{"compound": "an isolated pair of neutral Si and Ca atoms", "system": "lowest electronic state found, relative to the separate atoms", "method": "scalar-relativistic CCSD(T)", "remark": "not checked against measurements", "two-body interaction energy at 0.15 Å separation [eV]": 9941.8, "two-body interaction energy at 0.2 Å separation [eV]": 5703.4, "two-body interaction energy at 0.25 Å separation [eV]": 3599.4, "two-body interaction energy at 0.3 Å separation [eV]": 2465.5, "two-body interaction energy at 0.35 Å separation [eV]": 1757.6, "two-body interaction energy at 0.4 Å separation [eV]": 1240.9}
{"compound": "isolated neutral Ar–Os atom pair", "system": "lowest electronic state found, relative to the separated-atom limit", "method": "scalar-relativistic LDA", "remark": "not checked against measurements", "two-body interaction energy at 0.7 Å separation [eV]": 599.4, "two-body interaction energy at 0.8 Å separation [eV]": 360.4, "two-body interaction energy at 0.9 Å separation [eV]": 219.9}
{"compound": "isolated neutral V–La atom pair", "system": "lowest electronic state found, relative to the separated-atom limit", "method": "scalar-relativistic MP2", "remark": "not checked against measurements", "two-body interaction energy at 0.4 Å separation [eV]": 3866.1, "two-body interaction energy at 0.45 Å separation [eV]": 2782.3, "two-body interaction energy at 0.5 Å separation [eV]": 1999.8, "two-body interaction energy at 0.6 Å separation [eV]": 1075.4, "two-body interaction energy at 0.7 Å separation [eV]": 627.0, "two-body interaction energy at 0.8 Å separation [eV]": 390.2}
{"compound": "isolated neutral C–K atom pair", "system": "lowest electronic state found, relative to the separated-atom limit", "method": "scalar-relativistic MP2", "remark": "not checked against measurements", "two-body interaction energy at 0.35 Å separation [eV]": 791.1, "two-body interaction energy at 0.4 Å separation [eV]": 570.2, "two-body interaction energy at 0.45 Å separation [eV]": 426.4, "two-body interaction energy at 0.5 Å separation [eV]": 328.9, "two-body interaction energy at 0.6 Å separation [eV]": 204.1, "two-body interaction energy at 0.7 Å separation [eV]": 123.6}
{"compound": "isolated neutral Pd–Ba atom pair", "system": "lowest electronic state found, relative to the separated-atom limit", "method": "scalar-relativistic MP2", "remark": "not checked against measurements", "two-body interaction energy at 1.3 Å separation [eV]": 66.09, "two-body interaction energy at 1.4 Å separation [eV]": 40.89, "two-body interaction energy at 1.5 Å separation [eV]": 24.74, "two-body interaction energy at 1.6 Å separation [eV]": 14.28, "two-body interaction energy at 1.8 Å separation [eV]": 3.204, "two-body interaction energy at 2 Å separation [eV]": -1.109}
{"compound": "isolated neutral Lu–Hf atom pair", "system": "lowest electronic state found, relative to the separated-atom limit", "method": "scalar-relativistic PBE0", "remark": "not checked against measurements; lacks spin-orbit coupling, which matters here", "two-body interaction energy at 1.1 Å separation [eV]": 155.0, "two-body interaction energy at 1.2 Å separation [eV]": 96.76, "two-body interaction energy at 1.3 Å separation [eV]": 61.22, "two-body interaction energy at 1.4 Å separation [eV]": 39.12, "two-body interaction energy at 1.5 Å separation [eV]": 24.82, "two-body interaction energy at 1.6 Å separation [eV]": 15.72}
{"compound": "isolated neutral Ge–Rb atom pair", "system": "lowest electronic state found, relative to the separated-atom limit", "method": "scalar-relativistic CCSD(T)", "remark": "not checked against measurements", "two-body interaction energy at 2.6 Å separation [eV]": -0.668}
{"compound": "isolated neutral He–Ar atom pair", "system": "lowest electronic state found, relative to the separated-atom limit", "method": "scalar-relativistic MP2", "remark": "the same calculation in r2SCAN missed its lab check on noble gases' repulsion below 80 eV", "two-body interaction energy at 2 Å separation [eV]": 0.609, "two-body interaction energy at 2.2 Å separation [eV]": 0.274, "two-body interaction energy at 2.4 Å separation [eV]": 0.118, "two-body interaction energy at 2.6 Å separation [eV]": 0.047, "two-body interaction energy at 2.8 Å separation [eV]": 0.016}
{"compound": "isolated neutral Se–Cd atom pair", "system": "lowest electronic state found, relative to the separated-atom limit", "method": "scalar-relativistic MP2", "remark": "not checked against measurements", "two-body interaction energy at 1.4 Å separation [eV]": 28.25, "two-body interaction energy at 1.5 Å separation [eV]": 17.68, "two-body interaction energy at 1.6 Å separation [eV]": 10.76, "two-body interaction energy at 1.8 Å separation [eV]": 3.269, "two-body interaction energy at 2 Å separation [eV]": 0.229, "two-body interaction energy at 2.2 Å separation [eV]": -0.769}
{"compound": "isolated neutral He–S atom pair", "system": "lowest electronic state found, relative to the separated-atom limit", "method": "scalar-relativistic Hartree-Fock", "remark": "not checked against measurements", "two-body interaction energy at 2 Å separation [eV]": 0.708, "two-body interaction energy at 2.2 Å separation [eV]": 0.369, "two-body interaction energy at 2.4 Å separation [eV]": 0.189, "two-body interaction energy at 2.6 Å separation [eV]": 0.095, "two-body interaction energy at 2.8 Å separation [eV]": 0.047}
{"compound": "isolated neutral He–Se atom pair", "system": "lowest electronic state found, relative to the separated-atom limit", "method": "scalar-relativistic PBE0", "remark": "not checked against measurements", "two-body interaction energy at 1.3 Å separation [eV]": 3.338, "two-body interaction energy at 1.4 Å separation [eV]": 2.487, "two-body interaction energy at 1.5 Å separation [eV]": 2.007, "two-body interaction energy at 1.6 Å separation [eV]": 1.743, "two-body interaction energy at 1.8 Å separation [eV]": 1.348, "two-body interaction energy at 2 Å separation [eV]": 0.701}
{"compound": "isolated neutral C–As atom pair", "system": "lowest electronic state found, relative to the separated-atom limit", "method": "scalar-relativistic MP2", "remark": "not checked against measurements", "two-body interaction energy at 0.125 Å separation [eV]": 9441.7, "two-body interaction energy at 0.15 Å separation [eV]": 6803.7, "two-body interaction energy at 0.2 Å separation [eV]": 3868.5, "two-body interaction energy at 0.25 Å separation [eV]": 2430.4, "two-body interaction energy at 0.3 Å separation [eV]": 1650.2, "two-body interaction energy at 0.35 Å separation [eV]": 1161.7}
{"compound": "isolated neutral B–O atom pair", "system": "lowest electronic state found, relative to the separated-atom limit", "method": "scalar-relativistic PBE0", "remark": "not checked against measurements", "two-body interaction energy at 0.6 Å separation [eV]": 67.11, "two-body interaction energy at 0.7 Å separation [eV]": 30.46, "two-body interaction energy at 0.8 Å separation [eV]": 10.27, "two-body interaction energy at 0.9 Å separation [eV]": -0.415, "two-body interaction energy at 1 Å separation [eV]": -5.696}
{"compound": "isolated As⁰–As⁰ atom pair", "system": "lowest electronic state found, relative to the separated-atom limit", "method": "scalar-relativistic ωB97M-V", "remark": "not checked against measurements", "two-body interaction energy at 2 Å separation [eV]": -3.531}
{"compound": "an isolated pair of neutral Sc and Tc atoms", "system": "lowest electronic state found, relative to the separate atoms", "method": "scalar-relativistic r2SCAN", "remark": "not checked against measurements", "two-body interaction energy at 0.6 Å separation [eV]": 889.3, "two-body interaction energy at 0.7 Å separation [eV]": 522.4, "two-body interaction energy at 0.8 Å separation [eV]": 300.1}
{"compound": "isolated neutral Be–Tl atom pair", "system": "lowest electronic state found, relative to the separated-atom limit", "method": "scalar-relativistic CCSD(T)", "remark": "not checked against measurements; lacks spin-orbit coupling, which matters here", "two-body interaction energy at 2.2 Å separation [eV]": -0.051, "two-body interaction energy at 2.4 Å separation [eV]": -0.328}